- W5N6 in No. 193, point defect N(i): r2SCAN N binding energy (one added atom) -2.53 eV, relaxation volume of one N interstitial 10.1 Å³, net cell magnetic moment change ΔM for one added N atom 0.00 Bohr magnetons